Calculated properties

Task: estimate the HSE06 hybrid DFT result for the F$_{\mathrm{O}}$–Zn$_{\mathrm{In}}$ center in bixbyite In$_{2}$O$_{3}$ (charge +1, spin 1/2, on the In site with 6 O at a mean 2.19 Å, about C1 symmetry, nucleus: F with 3 In at 2.18 to 2.35 Å, part of the defect, 3.65 Å from the atom with the most spin) (remark: in a test radical the isotropic part was over 25% off the all-electron value).
Answer: ¹⁹F isotropic hyperfine interaction A$_{iso}$ -5.80 MHz and anisotropic ¹⁹F hyperfine constant b (A∥ = a + 2b) -0.34 MHz

Q: What does HSE06 hybrid DFT give for F on O's site next to Zr on Y's site in cubic Y2O3 (Ia-3) (charge +1, spin 1/2, on the Y site with 6 O at a mean 2.28 Å, about C1 symmetry, nucleus: F with 3 Y at 2.29 to 2.42 Å, part of the defect, 2.81 Å from the atom with the most spin) (remark: in a test radical the isotropic part was over 25% off the all-electron value)?
A: The ¹⁹F isotropic hyperfine interaction A$_{iso}$ is 141 MHz and the anisotropic ¹⁹F hyperfine constant b (A∥ = a + 2b) is 12.4 MHz.

Task: estimate the PBEsol on HSE06 geometries result for the Al$_{\mathrm{Ga}}$–F$_{\mathrm{N}}$ center in GaN (gallium nitride) (charge +1, spin 1/2, about Cs symmetry, nucleus: F with 1 Al at 1.81 Å, part of the defect, 2.66 Å from the atom with the most spin) (remark: this charge is never the stable one; in a test radical the isotropic part was over 25% off the all-electron value).
Answer: ¹⁹F isotropic hyperfine interaction A$_{iso}$ 1424 MHz and anisotropic ¹⁹F hyperfine constant b (A∥ = a + 2b) 83.7 MHz

Q: What does r²SCAN on HSE06 geometries give for a vanadium dopant on a silicon site paired with fluorine at an interstitial site in 4H-SiC (P6$_{3}$mc) (4H polytype, charge -1, spin 1/2, on the hexagonal site of Si, about Cs symmetry, nucleus: F with 2 Si at 1.87 to 1.88 Å and 1 V at 1.89 Å, part of the defect, 1.89 Å from the atom with the most spin) (remark: in a test radical the isotropic part was over 25% off the all-electron value)?
A: The ¹⁹F isotropic hyperfine interaction A$_{iso}$ is 3.03 MHz and the anisotropic ¹⁹F hyperfine constant b (A∥ = a + 2b) is 6.97 MHz.

Task: estimate the PBEsol on HSE06 geometries result for F on O's site next to O on N's site in Si2N2O (Cmc21) (charge +1, spin 1/2, about C1 symmetry, nucleus: F with 1 Si at 1.66 Å, part of the defect, 2.15 Å from the atom with the most spin) (remark: this charge is never the stable one; in a test radical the isotropic part was over 25% off the all-electron value).
Answer: ¹⁹F isotropic hyperfine interaction A$_{iso}$ 927 MHz and anisotropic ¹⁹F hyperfine constant b (A∥ = a + 2b) 139 MHz

Task: estimate the PBEsol on HSE06 geometries result for the F$_{\mathrm{O}}$–F$_{\mathrm{O}}$ center in baddeleyite (ZrO$_{2}$) (charge +1, spin 1/2, on the O site with 3 Zr at a mean 2.09 Å and the O site with 3 Zr at a mean 2.09 Å, about C1 symmetry, nucleus: F with 3 Zr at 2.15 to 2.29 Å, part of the defect, 2.21 Å from the atom with the most spin) (remark: in a test radical the isotropic part was over 25% off the all-electron value).
Answer: ¹⁹F isotropic hyperfine interaction A$_{iso}$ -1.65 MHz and anisotropic ¹⁹F hyperfine constant b (A∥ = a + 2b) 17.6 MHz

Task: estimate the r²SCAN on HSE06 geometries result for the F$_{\mathrm{O}}$–F$_{\mathrm{O}}$ center in θ-Al$_{2}$O$_{3}$ (C2/m) (charge -1, spin 1/2, on the O site with 3 Al at a mean 1.83 Å and the O site with 3 Al at a mean 1.79 Å, about C1 symmetry, nucleus: F with 3 Al at 1.96 to 2.02 Å and 1 F at 2.14 Å, part of the defect, 1.98 Å from the atom with the most spin) (remark: in a test radical the isotropic part was over 25% off the all-electron value).
Answer: ¹⁹F isotropic hyperfine interaction A$_{iso}$ 181 MHz and anisotropic ¹⁹F hyperfine constant b (A∥ = a + 2b) 24.4 MHz

Q: What does HSE06 hybrid DFT give for Nb on Hf's site next to interstitial F in monoclinic HfO2 (P21/c) (charge -1, spin 1/2, about C1 symmetry, nucleus: F with 2 Hf at 2.14 to 2.25 Å, 4 O at 2.26 to 2.46 Å and 1 Nb at 2.50 Å, part of the defect, 2.5 Å from the atom with the most spin) (remark: in a test radical the isotropic part was over 25% off the all-electron value)?
A: The ¹⁹F isotropic hyperfine interaction A$_{iso}$ is 4.83 MHz and the anisotropic ¹⁹F hyperfine constant b (A∥ = a + 2b) is 5.16 MHz.

Task: estimate the PBEsol on HSE06 geometries result for the F$_{\mathrm{O}}$–H$_{\mathrm{i}}$ center in HfSiO$_{4}$ (I4$_{1}$/amd) (charge +1, spin 1/2, about C1 symmetry, nucleus: F with 1 Si at 1.70 Å and 2 Hf at 2.28 to 2.60 Å, part of the defect, 2.01 Å from the atom with the most spin) (remark: this charge is never the stable one; in a test radical the isotropic part was over 25% off the all-electron value).
Answer: ¹⁹F isotropic hyperfine interaction A$_{iso}$ 406 MHz and anisotropic ¹⁹F hyperfine constant b (A∥ = a + 2b) 119 MHz

Task: estimate the DD-PBE0 on HSE06 geometries result for F on O's site next to F on O's site in HfZrO4 (Pc) (polar orthorhombic phase, Hf and Zr in alternate (001) planes, charge +1, spin 1/2, on the O site with 1 Hf and 2 Zr at a mean 2.11 Å and the O site with 2 Hf and 1 Zr at a mean 2.11 Å, about C1 symmetry, nucleus: F with 2 Hf at 2.14 to 2.28 Å and 1 Zr at 2.33 Å, part of the defect, 2.33 Å from the atom with the most spin) (remark: this charge is never the stable one).
Answer: ¹⁹F isotropic hyperfine interaction A$_{iso}$ 16.1 MHz, anisotropic ¹⁹F hyperfine constant b (A∥ = a + 2b) 3.89 MHz and net spin within the atom's Voronoi cell 0.011 electrons